When PbAl2Ti2O8 in P-3 is calculated with r2SCAN, the occupation n_3d per Ti atom is 2.0, the VBM-referenced center of mass of the occupied Ti 3d partial DOS is -2.68 eV, the occupation n_2p per O atom is 5.0 and the VBM-referenced center of mass of the occupied O 2p partial DOS is -2.12 eV.
When IrBr3 in C2/m is calculated with r²SCAN+rVV10, the occupation n_5d per Ir atom is 7.6, the VBM-referenced center of mass of the occupied Ir 5d partial DOS is -2.42 eV, the occupation n_4p per Br atom is 5.2 and the VBM-referenced center of mass of the occupied Br 4p partial DOS is -3.41 eV.